{"formula": "Tl3Cu3Ta2S8", "sg": "C2", "xc": "r²SCAN+rVV10 shifted to the HSE06 gap", "direct optical absorption onset E_onset at 1 μm⁻¹ [eV]": 3.10, "computed energy difference ΔE (absorption onset minus band gap) [eV]": 0.48, "direct optical absorption onset E_onset at 10 μm⁻¹ [eV]": 3.29, "optical absorption coefficient for vertical transitions at a wavelength of 589 nm [per μm]": 0.00, "ideal PCE at 0.5 μm absorber thickness (direct transitions only) [%]": 3.0}
{"formula": "Sc6AlSb2", "sg": "P-62m, No. 189", "xc": "r²SCAN", "unscreened free-carrier plasma energy ħω_p [eV]": 1.68, "lowest of the three principal unscreened plasma energies [eV]": 1.44, "first (lowest) plasmon energy [eV]": 14.65, "localised surface plasmon Q factor (−ε_1/ε_2) for 633 nm light": 0.03, "percentage of solar radiation absorbed by an opaque slab [%]": 54, "daylight transmission at 10 nm thickness [%]": 37}